First-principles data

Crystal & Space group & System & Method & e²qQ/h for ¹¹B [MHz] & Spin density integrated over the atom's Voronoi cell [electrons] \\
\hline
quartz (silicon dioxide) & P3$_{2}$21, trigonal & complex of sulfur at the oxygen position and boron at the silicon position, charge 0, spin 1/2, about C1 symmetry, nucleus: B with 3 O at 1.37 Å, part of the defect, 2.52 Å from the atom with the most spin & r²SCAN on HSE06 geometries & 3.25 & -0.004 \\